Formula, Symmetry, System, Method, Remark, ⁹¹Zr dipolar hyperfine term T (A∥ = a_iso + 2T) [MHz]
monoclinic O2Zr, "P21/c, #14", "substitutional Nb impurity at the Zr site complexed with a F interstitial (Nb_Zr–F_i), charge +1, spin 1/2, about C1 symmetry, nucleus: Zr with 7 O at 2.07 to 2.29 Å and 1 F at 2.25 Å, 2.22 Å from the atom with the most spin", PBEsol on HSE06 geometries, "a lower, rearranged state exists; the isotropic part lacks core polarization", -1.40
HfO4Zr, "Pc, #7", "substitutional Al impurity at the Zr site complexed with a substitutional Ta impurity at the Hf site (AlZr–TaHf), polar orthorhombic phase, Hf and Zr in alternate (001) planes, charge +1, spin 1/2, about C1 symmetry, nucleus: Zr with 7 O at 2.04 to 2.48 Å, 2.48 Å from the atom with the most spin", DD-PBE0 on HSE06 geometries, "hardly checked against measurements for such a metal; a lower, rearranged state exists; the isotropic part lacks core polarization", -0.32